TiPdAl$_5$ in P4/mmm by r²SCAN → dip position in the reflection spectrum 440 nm, reflectivity at the dip 45 %
CaYO(BO$_3$) in Pnma by r²SCAN → n(Y 4d) per atom summed over filled states 1.2, barycentre of the filled part of the Y 4d band referenced to the valence band edge E$_v$ -2.13 eV, n(B 2p) per atom summed over filled states 1.0, barycentre of the filled part of the B 2p band referenced to the valence band edge E$_v$ -4.14 eV, n(O 2p) per atom summed over filled states 5.0, barycentre of the filled part of the O 2p band referenced to the valence band edge E$_v$ -2.10 eV
Rh$_5$Zn$_4$Al in P4/mmm by r²SCAN → DOS at E$_F$ 0.38 per eV per atom
Tl$_2$SrNpBr$_8$ in P2/m by r2SCAN+rVV10 → total magnetic moment per atom 0.2 μB per atom
Y$_5$Zn$_2$Bi in I4/mcm by r²SCAN → Fermi-level density of states g(E$_F$) in the presence of SOC 0.63 per eV per atom
Ti3Mn2Co in P4/mmm by r²SCAN → product of resistivity and electron mean free path along the least favourable axis 20.4 ×10⁻¹⁶ Ω m², degree of transport spin polarisation -25 %
Ba$_7$Ca$_2$ in P$\bar{3}$1m by r²SCAN → enthalpy of formation 0.0 eV atom⁻¹
HfFeRuSi in F-43m by r²SCAN → electron density-of-states effective mass 6.0 m0, effective density of states in the conduction band at 300 K 3.7e+20 cm⁻³, energy separation between the two lowest conduction bands 0.00 eV, m$_h$ 0.32 m0, hole DOS effective mass 0.65 m0, N$_V$ (300 K) 1.3e+19 cm⁻³
Y$_2$PtAu$_3$Al$_4$ in P$\bar{4}$m2 by r²SCAN → second-order elastic constant C$_{11}$ 170 GPa, second-order elastic constant C$_{12}$ 74.8 GPa, second-order elastic constant C$_{13}$ 101 GPa, second-order elastic constant C$_{33}$ 169 GPa, second-order elastic constant C$_{44}$ 46.1 GPa, second-order elastic constant C$_{66}$ 31.8 GPa
LaBiO$_2$S in P2$_1$/m by r2SCAN shifted to the HSE06 gap + SOC → refractive index n (λ → ∞) 2.43, high-frequency dielectric constant 5.92, refractive index at a wavelength of 589 nm 2.59, Δn(λ → ∞) 0.113, Δn at 589 nm 0.149, Abbe no. 11
NbPd$_2$Ge$_3$ in Pmc2$_1$ by r²SCAN → small-sphere absorption in water over the 400–700 nm range 12 μm²/μm³, small-sphere absorption in water over the 700–1350 nm range 5.0 μm²/μm³
C$_4$H$_6$N$_6$O$_6$ in P$\bar{1}$ by r2SCAN+rVV10 → n(N 2p) per atom summed over filled states 2.8, barycentre of the filled part of the N 2p band referenced to the valence band edge E$_v$ -5.59 eV
KGdO2 in P63/mmc by r²SCAN → electron effective mass 0.94 m0
Nb2NiSe2S4 in C2/m by r2SCAN+rVV10 → ratio of bulk modulus to shear modulus 1.93, speed of sound (longitudinal) 3.96 km/s, shear-wave speed c$_s$ 2.19 km/s, average sound velocity 2.44 km/s, T$_D$ 269 K, minimal lattice thermal conductivity (k$_{min}$) 0.63 W m-1 K-1
Ca$_2$AuGa$_3$ in Fmmm by r²SCAN → hyperbolic bandwidth 0.00 eV, average interband ε₂ between 800 and 2500 nm 21
HfTi5C6 in C2/m by r²SCAN → distance between the nearest titanium and carbon atoms 2.15 Å, distance between the nearest hafnium and carbon atoms 2.23 Å